DFT results

Compound & Space group & Functional & Result \\
\hline
Ir4Co & I4/m, tetragonal & GGA-PBEsol & DOS within ~0.4 eV of EF 1.122 states/eV per atom; spin polarization ratio near the Fermi energy -1.74 %; maximum spin magnetic moment on a single atom 1.161 μB \\
NiBiIn4 & P4/mmm & r²SCAN+rVV10 & DOS within ~0.4 eV of EF 0.456 states/eV per atom \\